{"compound": "Ga2Rh3Zr", "space_group": "P-3m1", "method": "r²SCAN", "states at the Fermi level [per eV per atom]": 0.62}